Compound	Symmetry	System	Functional	Result	experimental value
orthorhombic Al3CuPtCo	Pmm2	-	DFT (PBEsol)	unit-cell parameter a 4.191 Å; lattice parameter b 4.197 Å; cell length c 5.424 Å; ρ 6.936 g/cm³; average nearest-neighbor distance 2.468 Å	-
scheelite-type MoBaO4	-	biaxial ε∥ = -1.5%, (001) plane	hybrid DFT (HSE06)	unit-cell parameter a 5.538 Å; cell length c 12.98 Å; ρ 4.960 g/cm³; average nearest-neighbor distance 1.926 Å; shortest center-to-vertex distance in the O coordination polyhedron 1.760 Å; longest O bond length in the first coordination shell 1.760 Å	unstrained MoBaO4 (I41/a): density = 4.975 g/cm³ (298 K); unstrained MoBaO4 (scheelite, I41/a): a = 5.56, c = 12.76 Å